compound; case; theory; remark; energy with respect to the bulk monoclinic (P21/c) phase and isolated H₂O at 0 K [meV per cation]
T-phase (P42/nmc) HfO₂ (001) film with 2 layers of metal ions and vacuum on both sides; reference cell for hkl: 3.6 × 3.6 × 5.2 Å, adsorbate loading per face: 2 H₂O per 25 Å²; PBEsol on r²SCAN+rVV10 geometries; "not checked against measurements; it may have no barrier to the lower form; only metastable"; 49.4